Calculated properties

Within r2SCAN+rVV10, the band of the O-H stretch of weakly hydrogen-bonded OH bonded to Si (the lower in wavenumber of 2 such; one mode per cell) at the reacting site before the step O-H* + RuCp2 → O-Ru(C5H5)* + CpH on (101) surface of α-cristobalite SiO2 with 4.9 Q³ silanols/nm² (1.6 nm² cell) (remark: not checked against measurements) is found to have an infrared intensity (per cell, field normal to the surface) of 18 km/mol. The band of the Ge-Si stretch of SiH2 bonded to Ge and Si (mixed with the rock of SiH2 bonded to Ge and Si; rock of SiH3 bonded to Si; 2 modes per cell) at the reacting site after the step Si2H6(g) → Si2H5* + H* (at neighbouring atoms of two dimers in one row (bare Si and bare Ge)) on clean Si(001)-2×1 (2.4 nm² cell) was studied in DFT (PBEsol) (remark: not checked against measurements; the product may have lower forms; less sure, as it couples to atoms that were held), where its infrared intensity (per cell, field normal to the surface) equals 1.6 km/mol.